Crystal  Space group  Method  Remark  Lowest optical phonon at the zone centre (negative if imaginary) [cm⁻¹]
Sr4AuGa  P4/mmm  PET-OMat-S (machine-learned potential)  -  27.15
W4TaTi  Cmmm  EAM (force field)  -  111.2
Ti5Pd3  P4/mmm  SevenNet-0 (machine-learned potential)  doubtful: it relaxed to a cell whose proportions differ from the given one's by over 8%  43.33
Zn2Cu3Mg  P63/mmc  DFT-PBEsol  -  54.36